r²SCAN+rVV10 run on β-Si3N4(0001) with 6.0 NH2 and 6.0 NH per nm², etch step (*N)2(*NH)Zr(NH2) + HF(g) → (*N)2(*NH)ZrF + NH3(g) (HF replacing NH2; Zr in place of the reacting Si atom; the site also has a dative bond to *NH), 1.50 nm² cell (remark: the saddle covers only a later part of the step; the saddle may be that of another motion) finished: Zr-F distance at the transition state (a bond that the reaction forms) = 2.01 Å, N-H distance at the transition state (a bond that the reaction forms) = 1.02 Å, scissile F–H bond length in the transition structure = 1.91 Å, scissile Zr–N bond length in the transition structure = 3.39 Å